According to optB88-vdW//rev-vdW-DF2, HI adsorbed on I-precovered Mo(110) with 5.3 I atoms per nm² (1.12 nm² surface supercell) (remark: the same calculation in rev-vdW-DF2 missed its lab check on clean surfaces) has an energy of adsorption (negative = exothermic) of -0.53 eV. According to ωB97M-V//r²SCAN+rVV10, XeF2 adsorbed on OH/H2O-terminated GaN(0001), 3 OH and 1 H2O per 4 top Ga atoms (adsorbed without dissociation, 0.95/nm²) (remark: not checked against measurements; the slab has an unscreened polarization field; the surface is metastable, as it has a lower form; at best metastable, as a reacted form is lower in r2SCAN+rVV10) has an adsorption energy, defined as E(adsorbate/surface) − E(surface) − E(free adsorbate) of -0.43 eV. At the r²SCAN+rVV10//rev-vdW-DF2 level, Rh(hfac)(CO)2 adsorbed on Rh(111) precovered with 0.6 hfac per nm² (1.57 nm² cell, hfac: hexafluoroacetylacetonate) (remark: the same calculation in rev-vdW-DF2 missed its lab check on clean surfaces; the slab's lower magnetic state isn't used) shows an energy of adsorption (negative = exothermic) of -4.13 eV and an adsorption energy relative to that on the clean surface (positive = destabilized) of 0.12 eV. According to RPBE-D3//r²SCAN+rVV10, Ta(NMe2)5 adsorbed on fluorinated anatase TiO2(101), with 5.2 terminal F and 5.2 bridging F per nm² (coverage 0.86 per nm², intact) (remark: not checked against measurements; the gap nearly closes, so it's sensitive to the cell and method) has an adsorption energy, defined as E(adsorbate/surface) − E(surface) − E(free adsorbate) of -1.53 eV. At the optB88-vdW//rev-vdW-DF2 level, MoO2 adsorbed on the Si-terminated Mo3Si(110) surface precovered with 14.8 Si atoms/nm² (1.35 nm² surface supercell) (remark: the same calculation in rev-vdW-DF2 missed its lab check on clean surfaces; the surface itself rearranges; a ligand has nearly left the adsorbed molecule; the layer has a lower arrangement that the search missed) shows an energy of adsorption (negative = exothermic) of -5.19 eV and an adsorption energy relative to that on the clean surface (positive = destabilized) of 0.56 eV. According to r²SCAN+rVV10//rev-vdW-DF2, atomic Cl coadsorbed with a pre-existing PF3 adlayer (1.8 nm⁻²) on Si-terminated CoSi2(111) (1.12 nm² surface supercell) (remark: the same calculation in rev-vdW-DF2 missed its lab check on clean surfaces) has an energy of adsorption (negative = exothermic) of -3.20 eV and an adsorption energy relative to that on the clean surface (positive = destabilized) of 0.17 eV. At the HSE06-D3//r²SCAN+rVV10 level, O3 on a β-Si3N4(10-10) substrate with NH2 and NH areal densities of 4.5 and 4.5 nm⁻², respectively (adsorbed without dissociation, 0.76/nm²) (remark: not checked against measurements; the gap nearly closes, so it's sensitive to the cell and method; at best metastable, as a reacted form is lower in r2SCAN+rVV10) shows an adsorption energy, defined as E(adsorbate/surface) − E(surface) − E(free adsorbate) of -0.23 eV. At the rev-vdW-DF2 level, ZrBr4 adsorbed on Al-terminated D023-ZrAl3(110) (remark: this method missed its lab check) shows an energy of adsorption (negative = exothermic) of -2.52 eV and a formation energy w.r.t. Zr(s) + HBr(g) + H2(g) of -8.07 eV. According to optB88-vdW//rev-vdW-DF2, the NH3 adsorbate on a Sc/Si-terminated ScSi(010) slab (bulk axes c < a < b) (remark: the same calculation in rev-vdW-DF2 missed its lab check) has an energy of adsorption (negative = exothermic) of -1.05 eV. At the optB88-vdW//rev-vdW-DF2 level, additional Cl atom adsorbed on the Al-terminated (110) surface of Al3Ta carrying 8.6 preadsorbed Cl per nm² (1.4 nm² surface supercell) (remark: the same calculation in rev-vdW-DF2 missed its lab check on clean surfaces; the surface itself rearranges; an adsorbed state may be short-lived; the layer has a lower arrangement that the search missed; may include a further rebuilding of the surface) shows an energy of adsorption (negative = exothermic) of -3.18 eV. According to ωB97M-V//r²SCAN+rVV10, NO on an aminated monoclinic HfO2(001) slab with 3.8 bridging NH2 and 3.8 bridging OH per nm² (adsorbed without dissociation, 0.95/nm²) (remark: not checked against measurements; the surface is metastable, as it has a lower form) has an adsorption energy, defined as E(adsorbate/surface) − E(surface) − E(free adsorbate) of -0.31 eV. According to RPBE-D3//r²SCAN+rVV10, ZrCl4 adsorbed on bare α-Al2O3(1-102) (coverage 0.82 per nm², intact) (remark: not checked against measurements) has an adsorption energy, defined as E(adsorbate/surface) − E(surface) − E(free adsorbate) of -3.05 eV. According to rev-vdW-DF2, atomic F adsorbed on Ru/Si-terminated CsCl-type RuSi(110) precovered with 15.4 F per nm² (0.97 nm² surface supercell) (remark: this method missed its lab check on clean surfaces; the surface itself rearranges; the layer rearranges into a lower form than its reference; an adsorbed state may be short-lived; the layer has a lower arrangement that the search missed; the search may have missed a lower arrangement of the layer; may include a further rebuilding of the surface; the layer is metastable) has an energy of adsorption (negative = exothermic) of -3.98 eV. According to HSE06-D3//r²SCAN+rVV10, NH2 on the clean SrO-terminated tetragonal SrTiO3(001) surface (adsorbed without dissociation, 0.83/nm²) (remark: not checked against measurements; the real surface's reconstruction is left out) has an adsorption energy, defined as E(adsorbate/surface) − E(surface) − E(free adsorbate) of -0.62 eV. According to r²SCAN+rVV10//rev-vdW-DF2, SiH3CH3 adsorbed on the Si-terminated TaSi2(10-12) surface precovered with 11.8 Si atoms/nm² (1.53 nm² surface supercell) (remark: the same calculation in rev-vdW-DF2 missed its lab check on clean surfaces) has an energy of adsorption (negative = exothermic) of -0.40 eV. According to optB88-vdW//rev-vdW-DF2, AlH(CH3)2 adsorbed on Al-terminated RuAl(100) precovered with 2.5 Me-amd per nm² (1.61 nm² cell, Me-amd: N,N'-dimethylacetamidinate) (remark: the same calculation in rev-vdW-DF2 missed its lab check on clean surfaces) has an energy of adsorption (negative = exothermic) of -1.79 eV. At the optB88-vdW//rev-vdW-DF2 level, WO2 adsorbed on Si-terminated tetragonal WSi2(112) precovered with 16.9 Si per nm² (1.24 nm² cell) (remark: the same calculation in rev-vdW-DF2 missed its lab check on clean surfaces; the surface itself rearranges; an adsorbed state may be short-lived; the layer has a lower arrangement that the search missed) shows an energy of adsorption (negative = exothermic) of -4.78 eV. According to ωB97M-V//r²SCAN+rVV10, N2 adsorbed on Ge(100)-(2×1), with one OH and one H on each dimer, and every OH on the same side of the row (coverage 0.78 per nm², intact) (remark: not checked against measurements) has an adsorption energy, defined as E(adsorbate/surface) − E(surface) − E(free adsorbate) of -0.14 eV. At the r²SCAN+rVV10 level, NH2 adsorbed on α-cristobalite SiO2(101) with 4.9 NH2 per nm² (adsorbed without dissociation, 0.61/nm²) (remark: not checked against measurements; the surface is metastable, as it has a lower form) shows an adsorption energy, defined as E(adsorbate/surface) − E(surface) − E(free adsorbate) of -0.43 eV. At the HSE06-D3//r²SCAN+rVV10 level, aniline adsorbed on diamond(111), with one H on each top C atom (adsorbed without dissociation, 1.14/nm²) (remark: not checked against measurements) shows an adsorption energy, defined as E(adsorbate/surface) − E(surface) − E(free adsorbate) of -0.55 eV. At the r²SCAN+rVV10//rev-vdW-DF2 level, the cyclic fragment cyclo[CH2CH2CH2CH2CH2] adsorbed at the Mo/Si-terminated (110) facet of tetragonal MoSi2 (remark: the same calculation in rev-vdW-DF2 missed its lab check) shows an energy of adsorption (negative = exothermic) of -0.66 eV and a ΔE_form (ref. CH4(g) and H2(g)) of 3.26 eV. According to RPBE//rev-vdW-DF2, surface-bound AlH(CH3)2 on aluminum-terminated NiAl(100) (remark: the same calculation in rev-vdW-DF2 missed its lab check; some starts fell apart, so it may be short-lived) has an energy of adsorption (negative = exothermic) of -1.47 eV and a formation energy w.r.t. Al(s) + CH4(g) + H2(g) of 0.34 eV. According to RPBE//rev-vdW-DF2, RuF5 adsorbed on Ru(0001) precovered with 4.9 C2H5 per nm² (1.02 nm² cell) (remark: the same calculation in rev-vdW-DF2 missed its lab check on clean surfaces; the layer rearranges into a higher form than its reference, and a lower one may exist; the layer has a lower arrangement that the search missed; the search may have missed a lower arrangement of the layer) has an energy of adsorption (negative = exothermic) of -2.09 eV and an adsorption energy relative to that on the clean surface (positive = destabilized) of 0.73 eV. According to r²SCAN+rVV10//rev-vdW-DF2, Ni(acac)2 adsorbed on Ni/Si-terminated NiSi(010) (axes b < a < c) (acac: acetylacetonate) (remark: the same calculation in rev-vdW-DF2 missed its lab check) has an energy of adsorption (negative = exothermic) of -4.14 eV and an E_form using solid Ni and CH4, H2O and H2 gases as references of 8.27 eV. At the rev-vdW-DF2//r²SCAN+rVV10 level, (benzene)(1,3-cyclohexadiene)ruthenium adsorbed on bare Cu2O(111) (adsorbed without dissociation, 0.81/nm²) (remark: not checked against measurements; partly dissociated, with a bond stretched by over 18%; the surface is metastable, as it has a lower form) shows an adsorption energy, defined as E(adsorbate/surface) − E(surface) − E(free adsorbate) of -1.63 eV. At the r²SCAN+rVV10 level, CoCp2 adsorbed on fluorinated bixbyite In2O3(111), with 3.4 bridging F per nm² (adsorbed without dissociation, 0.56/nm²) (remark: not checked against measurements; a self-trapped state could be lower; the gap nearly closes, so it's sensitive to the cell and method; a bond of the surface opens) shows an adsorption energy, defined as E(adsorbate/surface) − E(surface) − E(free adsorbate) of -1.52 eV. According to r²SCAN+rVV10//rev-vdW-DF2, Ir(acac)(CO)2 adsorbed on Ir(111) precovered with 15.5 Zn per nm² (1.61 nm² cell, acac: acetylacetonate) (remark: the same calculation in rev-vdW-DF2 missed its lab check on clean surfaces) has an energy of adsorption (negative = exothermic) of -1.14 eV. At the RPBE//rev-vdW-DF2 level, HfBr4 on the Hf/N-terminated (100) surface of HfN (remark: the same calculation in rev-vdW-DF2 missed its lab check) shows an energy of adsorption (negative = exothermic) of -2.61 eV and a formation energy w.r.t. Hf(s) + HBr(g) + H2(g) of -8.12 eV. At the r²SCAN+rVV10 level, NiCp2 adsorbed on TiN(111), with a full layer of NH in the places of the next N (coverage 1.08 per nm², intact) (remark: not checked against measurements; an idealized termination) shows an adsorption energy, defined as E(adsorbate/surface) − E(surface) − E(free adsorbate) of -0.60 eV. According to RPBE//rev-vdW-DF2, atomic Cl adsorbed on Ni-terminated δ-Ni2Si(100) (axes b < a < c) precovered with 22.9 Ni per nm² (1.05 nm² cell) (remark: the same calculation in rev-vdW-DF2 missed its lab check on clean surfaces) has an energy of adsorption (negative = exothermic) of -3.37 eV and an adsorption energy relative to that on the clean surface (positive = destabilized) of -0.29 eV. According to rev-vdW-DF2, the H2 adsorbate on the Al3Sc(111) slab with mixed Al–Sc termination and a pre-existing I adlayer of 6.0 atoms/nm² (1.16 nm² surface supercell) (remark: this method missed its lab check on clean surfaces) has an energy of adsorption (negative = exothermic) of -0.05 eV. According to RPBE//rev-vdW-DF2, surface-bound CH2CHNCH2 on aluminum-terminated Ni2Al3(10-11) (remark: the same calculation in rev-vdW-DF2 missed its lab check) has an energy of adsorption (negative = exothermic) of -2.33 eV and a formation energy w.r.t. CH4(g) + NH3(g) + H2(g) of 2.99 eV.